Simulation summary

monoclinic gallium(III) oxide, -1.5% biaxial strain in the (010) plane | vdW-DF-cx | energy relative to the unstrained cell: 4.952 meV/atom | mean in-plane stress, positive in tension: -4.975 GPa
GaHg$_{2}$AgTe$_{4}$ in I-42m, +2.4% biaxial strain in the (001) plane | PBEsol+D3 | energy relative to the unstrained cell: 4.060 meV/atom | mean in-plane stress, positive in tension: 0.893 GPa
Al$_{4}$PAs$_{2}$Sb in I-42m, +3% uniaxial strain along [100], other dimensions held | PBEsol | energy relative to the unstrained cell: 6.715 meV/atom | uniaxial stress, positive in tension: 3.058 GPa
wurtzite indium(III) phosphide in P6$_{3}$mc, -1.6% uniaxial strain along [11-20] | GFN1-xTB (tight binding) | energy relative to the unstrained cell: 1.610 meV/atom | uniaxial stress, positive in tension: -1.203 GPa
AlZnBO$_{4}$ in I-4, +0.8% biaxial strain in the (001) plane | vdW-DF3-opt1 | energy relative to the unstrained cell: 0.633 meV/atom | mean in-plane stress, positive in tension: 1.445 GPa
Al$_{2}$BPAs$_{2}$ in P3m1, -1% biaxial strain in the (0001) plane | MACE-MPA-0 (machine-learned potential) | energy relative to the unstrained cell: 1.563 meV/atom | mean in-plane stress, positive in tension: -1.285 GPa
In3Al2P2Sb3 in R3m, +3% uniaxial strain along [1-100], other dimensions held | PBEsol | energy relative to the unstrained cell: 6.606 meV/atom | uniaxial stress, positive in tension: 2.428 GPa
GaIn$_{5}$P$_{5}$As in P3m1, +1% biaxial strain in the (11-20) plane | GFN1-xTB (tight binding) | energy relative to the unstrained cell: 1.720 meV/atom | mean in-plane stress, positive in tension: 1.090 GPa
Mg$_{5}$CaP$_{4}$ in P-3m1, +2.4% biaxial strain in the (0001) plane, other dimensions held | PBEsol | energy relative to the unstrained cell: 11.39 meV/atom | mean in-plane stress, positive in tension: 3.574 GPa
ZnCd$_{4}$STe$_{4}$ in R3m, -1% biaxial strain in the (11-20) plane | PET-MAD-S 1.6 (machine-learned potential) | energy relative to the unstrained cell: 1.511 meV/atom | mean in-plane stress, positive in tension: -0.735 GPa
Al$_{2}$Sc$_{3}$N$_{5}$ in R-3m, +3% biaxial strain in the (0001) plane | r2SCAN-L | energy relative to the unstrained cell: 28.20 meV/atom | mean in-plane stress, positive in tension: 14.79 GPa
In$_{4}$NSbPAs in Cm, +1.5% uniaxial strain along [010] | HISS+SOC | energy relative to the unstrained cell: 1.691 meV/atom | uniaxial stress, positive in tension: 1.536 GPa
RbCsGeCl$_{4}$ in I4mm, +2% uniaxial strain along [110], other dimensions held | r²SCAN | energy relative to the unstrained cell: 1.325 meV/atom | uniaxial stress, positive in tension: 0.633 GPa
Hg$_{2}$ZnCdSTe$_{3}$ in Amm2, -1.6% biaxial strain in the (001) plane | r²SCAN | energy relative to the unstrained cell: 2.392 meV/atom | mean in-plane stress, positive in tension: -0.779 GPa
AlSb (aluminum antimonide) in P4$_{2}$/mnm, -1% uniaxial strain along [110] | LDA | energy relative to the unstrained cell: 0.446 meV/atom | uniaxial stress, positive in tension: -0.469 GPa
Pd$_{2}$TlRbCs$_{2}$S$_{4}$ in Cm, +1.12% shear strain between [001] and [010] | PBEsol | energy relative to the unstrained cell: 0.254 meV/atom | shear stress: 0.270 GPa
Sn$_{2}$Ca in P-3m1, +4.5% uniaxial strain along [11-20] | PET-OMat-S (machine-learned potential) | energy relative to the unstrained cell: 5.570 meV/atom | uniaxial stress, positive in tension: 1.143 GPa
ThHfCl$_{8}$ in I-4m2, +1.5% biaxial strain in the (110) plane, other dimensions held | PBEsol | energy relative to the unstrained cell: 2.883 meV/atom | mean in-plane stress, positive in tension: 1.214 GPa
half-Heusler IrTiSb, +1.2% uniaxial strain along [110] | r²SCAN | energy relative to the unstrained cell: 1.585 meV/atom | uniaxial stress, positive in tension: 2.323 GPa
C in Fd-3m, -3% biaxial strain in the (110) plane | r²SCAN | energy relative to the unstrained cell: 42.84 meV/atom | mean in-plane stress, positive in tension: -42.92 GPa
wolframite-type scandium tantalate, +1.5% biaxial strain in the (010) plane | r²SCAN | energy relative to the unstrained cell: 5.476 meV/atom | mean in-plane stress, positive in tension: 4.988 GPa
HgCdSTe in R3m, -3.6% biaxial strain in the (10-10) plane | MACE-MPA-0 (machine-learned potential) | energy relative to the unstrained cell: 15.72 meV/atom | mean in-plane stress, positive in tension: -2.163 GPa
PbSe$_{2}$ (lead diselenide) in I4/mcm, +0.75% uniaxial strain along [100] | PBEsol | energy relative to the unstrained cell: 0.161 meV/atom | uniaxial stress, positive in tension: 0.263 GPa
ZnHfO3 in R3c, -0.75% uniaxial strain along [1-100] | CHGNet 0.3.0 (machine-learned potential) | energy relative to the unstrained cell: 0.369 meV/atom | uniaxial stress, positive in tension: -1.385 GPa
Cu$_{2}$AgPS$_{4}$ in Pmn2$_{1}$, +1.6% uniaxial strain along [010] | PBEsol | energy relative to the unstrained cell: 1.116 meV/atom | uniaxial stress, positive in tension: 1.257 GPa
fct iron platinum, +3% uniaxial strain along [100] | HSE12s (remark: doubtful) | energy relative to the unstrained cell: 5.916 meV/atom
HfSnS2Se2 in P-3m1, -0.5% biaxial strain in the (0001) plane | LDA | energy relative to the unstrained cell: 0.512 meV/atom | mean in-plane stress, positive in tension: -0.749 GPa
AlGa$_{3}$As$_{2}$Sb$_{2}$ in R3m, +2% uniaxial strain along [1-100] | LDA | energy relative to the unstrained cell: 2.535 meV/atom | uniaxial stress, positive in tension: 1.727 GPa
IrSbP in P21/c, -1.5% biaxial strain in the (001) plane | r2SCAN+SOC | energy relative to the unstrained cell: 10.36 meV/atom | mean in-plane stress, positive in tension: -6.075 GPa
K2Na2OSe in P4mm, +0.8% biaxial strain in the (100) plane | LDA | energy relative to the unstrained cell: 0.454 meV/atom | mean in-plane stress, positive in tension: 0.589 GPa
SnCrO$_{2}$ in P6$_{3}$/mmc, -0.75% biaxial strain in the (11-20) plane | PET-OMat-S (machine-learned potential) | energy relative to the unstrained cell: 1.340 meV/atom | mean in-plane stress, positive in tension: -2.185 GPa
AlCoIrZr in F-43m, -1.2% biaxial strain in the (001) plane | MACE-MPA-0 (machine-learned potential) | energy relative to the unstrained cell: 1.844 meV/atom | mean in-plane stress, positive in tension: -1.520 GPa